DFT results

In2Al5As4Sb3 (space group R3m) by DFT-HSE06 → formation energy -0.38 eV/atom